r2SCAN+rVV10 run on Pnma ZrPtGe(001) deposited on I4/mmm KAgO(110) (remark: this method failed a lab check: work of separation) finished: ideal work of separation = 1.13 J m⁻²